Computed values

* monoclinic ZrO2 in P21/c, Si on Zr's site next to interstitial H, charge 0, spin 1/2, about C1 symmetry, nucleus: Zr with 7 O at 2.04 to 2.27 Å, 3.37 Å from the atom with the most spin: HSE (remark: this charge is never the stable one; the isotropic part lacks core polarization) ⁹¹Zr dipolar hyperfine term T (A∥ = a<sub>iso</sub> + 2T) -1.12 MHz